With DFT-r2SCAN, we obtain for the (31-1) surface of Ba2Zr3S8 (space group C2/m) an ionization potential of 5.9 eV.

Calculations on a (10-10)-oriented surface of 2H-barium nickelate (space group P63/mmc) (spin polarization neglected) with r²SCAN+U yield an ionization potential of 4.2 eV.

With r²SCAN+rVV10, we obtain for a (10-1)-oriented surface of PSe2 (space group P21) an ionization potential of 5.5 eV.

Calculations on a (001)-oriented surface of Ruddlesden–Popper Ba3Sn2O7 with r²SCAN+rVV10 yield an ionization potential of 4.0 eV.

With DFT-r2SCAN, we obtain for the (110) surface of CuNbO3 (space group C2/m) an ionization potential of 6.4 eV.

Calculations on a (001)-oriented surface of CsIOF4 (space group Pnma) with r²SCAN+rVV10 yield an ionization potential of 7.8 eV.

With DFT-r2SCAN, we obtain for a (10-14)-oriented surface of α-lithium aluminum oxide (space group R-3m) an ionization potential of 6.2 eV.

With DFT-r2SCAN, we obtain for a (001)-oriented surface of Na2Sn3O7 (space group Pnma) an ionization potential of 5.9 eV.

With DFT-r2SCAN, we obtain for a (100)-oriented surface of beryllia (space group P42/mnm) an ionization potential of 7.2 eV.

With DFT-r2SCAN, we obtain for a (10-1)-oriented surface of SiPN3 (space group P21) an ionization potential of 7.0 eV.

With r²SCAN+rVV10, we obtain for a (0001)-oriented surface of Bi2SnSe4 (space group R-3m) an ionization potential of 5.8 eV.

Calculations on a (211)-oriented surface of strontium germanate (space group Pm-3m) with DFT-r2SCAN yield an ionization potential of 6.5 eV.

With r²SCAN+rVV10, we obtain for a (110)-oriented surface of Tl2ZnSnS4 (space group I-42m) an ionization potential of 4.9 eV.

Calculations on a (001)-oriented surface of Ba2WO5 (space group Pnma) with DFT-r2SCAN yield an ionization potential of 3.9 eV.

With DFT-r2SCAN, we obtain for a (011)-oriented surface of LaSiTe3 (space group P21/c) an ionization potential of 5.1 eV.

With r²SCAN+rVV10, we obtain for a (110)-oriented surface of La3InTe6 (space group Cmc21) an ionization potential of 4.8 eV.

Calculations on the (010) surface of LiCdGaS3 (space group Cm) with DFT-r2SCAN yield an ionization potential of 6.5 eV.

With r²SCAN+rVV10, we obtain for a (11-20)-oriented surface of CdAlSbS (space group R3m) an ionization potential of 5.3 eV.

With DFT-r2SCAN, we obtain for a (101)-oriented surface of Mn3O5(OH) (space group Pnma) an ionization potential of 5.9 eV.

With r²SCAN+rVV10, we obtain for a (100)-oriented surface of RaAg2GeS4 (space group I222) an ionization potential of 5.1 eV.

Calculations on a (10-14)-oriented surface of La2MgMnO6 (space group R-3) with DFT-r2SCAN yield an ionization potential of 6.0 eV.

Calculations on a (001)-oriented surface of zirconium germanate (space group I41/a) with r²SCAN+rVV10 yield an ionization potential of 7.8 eV.

Calculations on a (100)-oriented surface of K2NaMoF6 (space group Fm-3m) with r²SCAN+U yield an ionization potential of 4.2 eV.

Calculations on the (010) surface of CsLaZnTe3 (space group Cmcm) with r²SCAN+rVV10 yield an ionization potential of 3.4 eV.